Zr3NbC2N2 (space group P-6m2, no. 187), (11-20) surface, 4.8 Å film; r²SCAN+D3(BJ); density of states within about 0.2 eV of the Fermi energy: 0.655 states/eV per atom
MgHf4N5, (001) film, about 9 Å thick ({100} on the underlying cubic axes); DFT (r2SCAN); density of states within about 0.2 eV of the Fermi energy: 0.167 states/eV per atom
ZrAg4, (110) film, about 14 Å thick ({210} on the underlying cubic axes), with Zn for the outermost Ag; DFT (r2SCAN); density of states within about 0.2 eV of the Fermi energy: 0.306 states/eV per atom
BaCu2Al, (10-10)-oriented film, about 7 Å thick (on the ordered crystal's own axes), with Ag for the outermost Cu; HSE12s (remark: doubtful); density of states within about 0.2 eV of the Fermi energy: 0.478 states/eV per atom
Ag5In2Sn2 (space group P-1), (010) surface, 10.1 Å film; PBEsol+D3+SOC (remark: doubtful); density of states within about 0.2 eV of the Fermi energy: 0.275 states/eV per atom
HfZrCTe (space group P-3m1, no. 164); hybrid DFT (HSE06); density of states within about 0.2 eV of the Fermi energy: 0.192 states/eV per atom
Sr2CuFeO3S (space group P4/nmm, no. 129), (100) surface, 3.8 Å film; DFT-PBEsol; density of states within about 0.2 eV of the Fermi energy: 0.278 states/eV per atom; spin polarisation of the electronic states near the Fermi level: -82.05 %; maximum site-projected spin moment: 3.480 μ_B
Ta2Fe3Co, (10-10) film, about 12 Å thick (on the ordered crystal's own axes), with Ru for the outermost Fe; DFT (r2SCAN); density of states within about 0.2 eV of the Fermi energy: 1.045 states/eV per atom; spin polarisation of the electronic states near the Fermi level: -10.01 %; maximum site-projected spin moment: 2.549 μ_B
TiTaSb (space group I4/mmm, no. 139), (001) surface, 7.1 Å film; r²SCAN+SOC; density of states within about 0.2 eV of the Fermi energy: 0.654 states/eV per atom
Ti3MnPd4 (space group P4/mmm, no. 123), (110) surface, 10.9 Å film; DFT (r2SCAN) (remark: doubtful); density of states within about 0.2 eV of the Fermi energy: 0.742 states/eV per atom; spin polarisation of the electronic states near the Fermi level: -27.41 %; maximum site-projected spin moment: 3.536 μ_B
ScHf4N4 (space group I4/m), (001) surface, 4.5 Å film; r²SCAN+D3(BJ)-ATM+SOC; density of states within about 0.2 eV of the Fermi energy: 0.394 states/eV per atom
YSc8 (space group I4/mmm, no. 139), (110) surface, 13.8 Å film; hybrid DFT (HSE06); density of states within about 0.2 eV of the Fermi energy: 1.640 states/eV per atom